## fluorinated monoclinic HfO2(001), with 7.6 bridging F per nm², surface Hf atom (bonded to 4 O and 2 F, and to F of the adsorbate; 0.9 Å below the adsorbate-free surface's top heavy atom) beside intact adsorbed SiF4, coverage 0.95 per nm²
r2SCAN ΔSCF on r2SCAN+rVV10 geometries results
remark: its lab check passed, but had no case like this; one of several forms of this termination; the surface is metastable, as it has a lower form; at best metastable, as a reacted form is lower; less sure for a transition metal in a compound
hafnium 4f7/2 core-electron binding energy shift (ΔCEBE) from the same level in the substrate: 0.40 eV
initial-state term of ΔE_B(Hf 4f7/2) relative to the substrate line: 0.05 eV
Hf 4f7/2 final-state shift vs. the substrate line: 0.35 eV

## bare W(110), reaction F* + SiMe3* → SiMe3F (ligand's removal by a reducing agent's fragment; following SiMe3F → SiMe3* + F*; the grafted Si is bonded to three W of the surface), 1.13 nm² cell
r2SCAN+rVV10 results
remark: not checked against measurements; a higher saddle may lie on the way; other bonds change too
overall energy barrier including desorption (largest rise from any state to a later one): 1.40 eV

## reaction Ru(Me-amd)2(CO)2* → Ru(Me-amd)2(CO)* + CO* on Ru(0001) precovered with 7.5 O per nm², 1.59 nm² cell, Me-amd: N,N'-dimethylacetamidinate
r2SCAN+rVV10//rev-vdW-DF2 results
remark: the same calculation in rev-vdW-DF2 missed its lab check on clean surfaces' barriers; the barrier may be far too high, as the path may not begin at the reactant's lowest pose
reaction barrier measured from the adsorbed reactant: 0.79 eV
E_TS relative to the gas-phase reactant: -3.51 eV

## amorphous In-Ga-Zn-O (In:Ga:Zn = 2:1:2), In atom (bonded to 6 O; 3.49 Å from the defect) at an O vacancy with one H 3.2 Å away (charge -1; as H on metal; the missing O was bonded to 1 In, 1 Ga and 2 Zn; the metals nearest to the vacant site are Ga at 1.5 Å, In at 1.9 Å, Zn at 2.2 Å, In at 3.0 Å and In at 3.6 Å)
LAK on r2SCAN geometries results
remark: such values missed their lab check, which had only other elements; a learned potential made the glass; metals trap two of the electrons, and in HSE06 such forms are almost never as stable as charge +1
indium-115 quadrupolar coupling C_Q: 242 MHz

## β-silicon nitride, Mg–P defect pair (MgSi–PSi), charge 0, spin 1/2, about C1 symmetry, nucleus: P with 4 N at 1.57 to 1.69 Å, part of the defect, 3.56 Å from the atom with the most spin
DD-PBE0 on HSE06 geometries results
remark: the isotropic part lacks core polarization
³¹P Fermi contact hyperfine constant: -4.77 MHz
anisotropic part of the ³¹P hyperfine tensor, (A∥ − a_iso)/2: 0.85 MHz

## a single Fe adatom at an A step (with a square microfacet) of Rh(111)
RPBE results
remark: the same calculation in r2SCAN+rVV10 missed its lab check on barriers
activation energy for adatom hopping on the upper terrace: 0.184 eV
energy barrier for hops parallel to the step, at its lower edge: 0.545 eV
step-edge crossing barrier for a downward hop, referenced to the adatom at the upper edge: 0.495 eV
Schwoebel barrier for hopping over the step edge (descent saddle less terrace saddle): 0.465 eV
step-down diffusion barrier via atomic exchange, relative to the upper-edge site: 0.413 eV
ES barrier for descent by exchange, E_saddle(step) − E_saddle(terrace): 0.383 eV

## zinc oxide (ZnO), Li–vacancy defect pair (LiZn–VO), charge 0, spin 1/2, about Cs symmetry, nucleus: Li with 3 O at 1.88 Å, part of the defect, 3.56 Å from the atom with the most spin
r2SCAN on HSE06 geometries results
remark: this charge is never the stable one
isotropic HFCC of ⁷Li: -0.22 MHz
lithium-7 axial hyperfine parameter (A∥ − a_iso)/2: 0.88 MHz
e²qQ/h for ⁷Li: -0.42 MHz
atomic spin population (Voronoi partitioning): 0.042 electrons

## bare Cu(110), ordered monolayer of the phosphonic acid C4H11O3P (R-PO(OH)2 → RPO3H* + ½ H2, R = butyl), 4.46 molecules per nm², 2 per cell
optB88-vdW on rev-vdW-DF2 geometries results
remark: this kind of calculation missed its lab check; such changes were mostly too negative; noisy by about 0.05 eV; a thicker slab binds a little more weakly
ΔΦ: -0.48 eV

## the reaction CH3O* → HCHO* + H* on Al-terminated NiAl(100)
harmonic transition-state theory on RPBE//rev-vdW-DF2 results
log10 k_f(200 °C) in s⁻¹: -0.6
log10 k_f(300 °C) in s⁻¹: 1.7
log10 k_f(400 °C) in s⁻¹: 3.3
lg(k_rev/s⁻¹) at 300 °C, site-normalised, unit coverages: 1.8

## reaction HF* → F* + H* on Si-terminated MnP-type RhSi(011) (axes b < a < c) precovered with 17.7 F per nm², supercell area of 1.58 nm²
rev-vdW-DF2 results
remark: this method missed its lab check on clean surfaces' barriers; the layer has a lower arrangement that the search missed; the surface itself rearranges; the layer rearranges into a lower form than its reference; may include a further rebuilding of the surface; only an estimate, as no saddle converged; a reactant or product has no intact minimum
E_TS relative to the gas-phase reactant: 0.90 eV

## reaction AlH(CH3)2* → Al(CH3)2* + H* on Al-terminated RuAl(100) precovered with 1.9 dmbd per nm², 1.61 nm² cell, dmbd: 2,3-dimethylbutadiene
optB88-vdW//rev-vdW-DF2 results
remark: the same calculation in rev-vdW-DF2 missed its lab check on clean surfaces' barriers
reaction barrier measured from the adsorbed reactant: 1.34 eV
E_TS relative to the gas-phase reactant: -0.46 eV

## Ga-Zn-O in the amorphous phase (Ga:Zn at. ratio 1:2), Zn atom (with a share of the trapped electrons; neighbours O at 1.97, 2.05 and 2.22 Å; nearest metal Zn at 2.34 Å; 2.39 Å from the defect) at interstitial H (charge -1; as a hydroxyl; nearest metals Zn at 2.2 Å, Zn at 2.4 Å, Zn at 2.4 Å, Zn at 2.4 Å and Zn at 2.7 Å)
LAK on r2SCAN geometries results
remark: such values missed their lab check; a learned potential made the glass; metals trap two of the electrons, and in HSE06 such forms are almost never as stable as charge +1; includes a lasting rearrangement of the glass; the sign means little, as η is near 1
⁶⁷Zn quadrupolar coupling constant C_Q: 26.5 MHz
electric field gradient asymmetry parameter: 0.90

## zinc-blende aluminum phosphide in F-43m, Mn at the Al position (MnAl)
DD-RSH-CAM results
nearest-neighbour Mn–P distance, charge state +1: 2.45 Å
distance of the Mn atom from the lattice site, charge +1: 0.02 Å
nearest-neighbour Mn–P distance, charge state 0: 2.45 Å
distance of the Mn atom from the lattice site, charge 0: 0.00 Å
nearest-neighbour Mn–P distance, charge state -1: 2.47 Å
distance of the Mn atom from the lattice site, charge -1: 0.02 Å

## MgZn7Se8 in F-43m, Nb at the Mg position (NbMg), ordered structure, atoms exchanged with the bulk elements
rev-vdW-DF2 with HSE06 band edges results
remark: not checked against measurements
defect formation enthalpy with the Fermi energy at midgap: 2.93 eV
most stable charge state with the Fermi level at midgap: 1 e

## Si0.5Ge0.5(100)-(2×1) with one Cl per dimer atom, etch step (*Si)GeCl3 + Cl(g) → *Si• + GeCl4(g) (Cl• breaking the last Ge-Si back bond, from the Ge side; once the site has reacted with 2 Cl2), 1.22 nm² cell, Ge site starting with 2.17, 2.18 and 2.19 Å bonds to Cl and one 2.53 Å bond to Si
HSE06-D3(BJ)//r2SCAN+rVV10 with a ωB97M-V cluster correction results
remark: r2SCAN+rVV10 missed its lab check on barriers; a lower path may exist; includes the strain of a crowded layer; one random arrangement of the alloy; semilocal DFT tends to lower or remove radicals' barriers
activation barrier relative to the adsorbed state: 0.56 eV
barrier for the reverse step, starting from the adsorbed products: 4.27 eV
overall barrier including desorption (largest rise from any state to a later one): 0.56 eV

## Pd adatom (single, isolated) on monolayer h-BN
r2SCAN+rVV10 results
nearest N neighbor distance at the minimum-energy binding site: 2.12 Å
adatom height at the lowest-energy site, relative to the outermost atom of the clean surface: 2.16 Å
Bader charge in the ground-state adsorption site: 0.05 e
adatom local spin magnetic moment, magnitude, by Hirshfeld analysis at the energetically most favourable site: 0.00 Bohr magnetons

## Ga-Zn-O in the amorphous phase (Ga:Zn at. ratio 5:1), Ga atom (bonded to 4 O at 1.80 to 1.90 Å) (the higher in coupling of 2 such), no defects, quench #3
r2SCAN with semicore states results
remark: such values missed their lab check; a learned potential made the glass
⁷¹Ga quadrupole coupling C_Q (eQV_zz/h): 18.8 MHz

## α-cristobalite SiO2(101) with a single-silanol density of 4.9 nm⁻², reaction O-In(acac)2* + H2O → O-In(OH)(acac)* + Hacac (co-reactant's ligand exchange; following O-H* + In(acac)3 → O-In(acac)2* + Hacac; the grafted In is bonded to one O and one OH of the surface), cell area 1.63 nm²
rev-vdW-DF2//r2SCAN+rVV10 results
remark: r2SCAN+rVV10 missed its lab check on barriers; a higher saddle may lie on the way; a lower path may exist
energy barrier relative to the adsorbed reactants: 0.95 eV
saddle-point energy relative to the reactant asymptote: 0.10 eV
ΔE‡_rev (adsorbed products → TS): 0.02 eV

## Zn_4 cluster on bare TaN(100) with a distorted cubic structure of the substrate, most stable configuration found, no reaction with the surface
GGA-PBEsol results
remark: the same calculation in r2SCAN+rVV10 missed its lab check; a soft, vacancy-free slab, unlike the real crystal
cluster binding energy per atom vs. separated adatoms on the surface (positive = bound): 0.37 eV
single-atom removal energy, referenced to an isolated adatom on the surface: 0.52 eV
energy per atom above the bulk-metal reference: 0.52 eV
per-atom atomisation energy of the adsorbed cluster into gas-phase atoms, leaving the clean slab: 1.06 eV
ΔE of fission into supported clusters of size 2 and 2: 0.55 eV

## a free-standing (100) film of 8 cation layers cut from tetragonal (P42/nmc) Hf0.5Zr0.5O2, indexed on a 3.6 × 3.6 × 5.2 Å cell, Hf and Zr in alternate planes, with 1 H2O taken up on each face per 37 Å² cell
r2SCAN+rVV10 results
remark: not checked against measurements; it may have no barrier to the lower form; only metastable
mean cation–anion bond length in cation layer 1 (numbered from the surface, average of the two faces): 2.089 Å
mean cation–anion bond length in cation layer 2 (numbered from the surface, average of the two faces): 2.163 Å
mean cation–anion bond length in cation layer 3 (numbered from the surface, average of the two faces): 2.140 Å
mean cation–anion bond length in cation layer 4 (numbered from the surface, average of the two faces): 2.150 Å

## zircon (ZrSiO4), P–H defect pair (P(Si)–H(i)), charge -1, spin 1/2, about C1 symmetry, nucleus: O with 1 Si at 1.61 Å and 2 Zr at 2.20 to 2.22 Å, 2.22 Å from the atom with the most spin
DD-PBE0 on HSE06 geometries results
remark: this charge is never the stable one
isotropic part of the ¹⁷O hyperfine tensor: 5.59 MHz
¹⁷O dipolar hyperfine coupling T (A∥ = a_iso + 2T): -1.55 MHz
atomic spin population (Voronoi partitioning): 0.036 electrons

## Ga-Zn-O in the amorphous phase (Ga:Zn at. ratio 1:1), O atom (bonded to 2 Ga and 1 Zn at 1.84 to 2.01 Å), no defects, quench #6
LAK on r2SCAN geometries results
remark: such values missed their lab check; a learned potential made the glass
¹⁷O C_Q: 5.25 MHz

## an O vacancy near the interface of amorphous Al2O3 on monolayer MoS2, 4.8 Å into the amorphous Al2O3 from interface 2, at a site bonded to 3 Al
HSE06+D3(BJ) results
remark: one site in one model; one charge is only metastable; a lower structure may be missing; this method missed its lab check; includes rebonding
vertical trap level above E_V of monolayer MoS2 for charge +1 to +2: 1.06 eV
relaxation energy after the vertical transition from charge +1 to +2: 1.99 eV
mass-weighted distortion ΔQ (+2/+1): 4.4 amu^½ Å

## WSi2(110)/wz-Al0.86B0.14N(0001)/WSi2(110) stack in short circuit, 8 cation planes thick, ordered alloy with zigzag chains of the rarer cation, tetragonal WSi2 strained to fit the film, single domain
r2SCAN+rVV10 results
remark: not checked against measurements; an interface reacted
film-center-to-bulk ratio of out-of-plane polarization: 99 %

## amorphous In-Ga-Zn oxide (In:Ga:Zn = 2:3:1), In atom (bonded to 6 O; 3.99 Å from the defect) at an O vacancy with one H 2.1 Å away (charge -1; as H on metal; the missing O was bonded to 1 In and 2 Ga; the metals nearest to the vacant site are Ga at 1.6 Å, Ga at 1.6 Å, In at 2.3 Å, Ga at 3.5 Å and Ga at 3.8 Å)
r²SCAN results
remark: such values missed their lab check, which had only other elements; a learned potential made the glass; metals trap two of the electrons, and in HSE06 such forms are almost never as stable as charge +1
indium-115 quadrupolar coupling C_Q: -62 MHz
electric field gradient asymmetry parameter: 0.72

## α-alumina in R-3c, Re at the Al position (ReAl), overall spin moment 1 μB when the defect charge is -1, 0 μB when it is -2
DD-r2SCAN results
total mass-weighted distortion ΔQ (-1/-2): 1.53 amu^½ Å
peak atomic displacement for the -1/-2 charge-state pair: 0.12 Å

## initially unpassivated molybdenum (100) surface with bromine adsorbed to an areal density of 5.1 atoms/nm², 0.79 nm² supercell
r2SCAN+rVV10 results
remark: r2SCAN+rVV10's magnetism here may be an artefact
broken backbonds per supercell: 0

## In-Zn-O in the amorphous phase (In:Zn at. ratio 2:1), Zn atom (bonded to 5 O at 1.95 to 2.36 Å), no defects, quench #5
LAK on r2SCAN geometries results
remark: such values missed their lab check; a learned potential made the glass
⁶⁷Zn quadrupolar coupling constant C_Q: -16.2 MHz

## monolayer PbSnSeTe in the SnS structure (Sn, Se above, Pb, Te below), diagonally displaced polar state, full cell relaxation
r²SCAN results
remark: not checked against measurements
energy difference ΔE relative to the polar phase: 28.51 meV per 4-atom cell

## aluminum nitride (AlN), S–Zn defect pair (SN–ZnAl), lowest-energy configuration for each charge state
r²SCAN results
remark: not checked against measurements
relaxation volume ΔV_rel of the +1 charge state, Fermi energy at the valence band edge: 14.7 Å³
relaxation volume in charge state +1 with the Fermi level at the conduction band minimum: 21.5 Å³
∂E^f/∂ε_biax, (001) plane, tensile ε > 0, q = +1, E_F = VBM: -253 meV/%
strain sensitivity of the defect formation energy under [100] uniaxial tensile stress, signed minimum over orientations (q = +1, Fermi level at VBM): -103 meV/%
max. dE_f/dε over orientations (uniaxial stress ∥ [100], tensile ε > 0, q = +1, E_F = E_VBM): -84 meV/%

## amorphous Si2N2O with surface concentrations [NH2] = 1.7 nm⁻², [OH] = 3.4 nm⁻² and [NH] = 3.4 nm⁻², etch step (*O)Si(OH)3 + H2O(g) + H2O(g) → *OH + H2O(g) + Si(OH)4(g) (H2O breaking the last Si-O back bond, with a second H2O as the proton's relay; once the site has reacted with 2 H2O), Si site with initial Si-O bond lengths of 1.62, 1.63, 1.63 and 1.68 Å, cleavage of the 1.68 Å bond, 1.18 nm² surface cell
r2SCAN+rVV10 results
remark: this method missed its lab check on barriers; a higher saddle may lie on the way; its edge-sharing tetrahedra may be unusually reactive; one patch of a glass that a learned potential made; one site of one small amorphous model; the saddle covers only a later part of the step; the surface is metastable, as it has a lower form
activation barrier relative to the adsorbed reactants: 1.41 eV
saddle-point energy relative to the separated-reactant asymptote: -0.10 eV

## otherwise hydrogen-covered (111) surface of silicon, reaction Br* + H* → HBr(g) (recombinative desorption) at two neighbouring top atoms (Si-Br and Si-H), cell area 1.15 nm²
HSE06-D3(BJ)//r2SCAN+rVV10 results
remark: not checked against measurements
ΔE_rxn (to separated products): 3.31 eV
ΔE_r to the adsorbed state, before desorption: 3.05 eV
energy cost of releasing the product molecule from the surface into the gas phase: 0.25 eV